Calculated properties

Within Stillinger-Weber (force field), Cd4Hg2SeTe5 (space group P3m1, no. 156) (-1.2% (0001) biaxial strain) is found to have a volume of 32.3 Å³ per atom.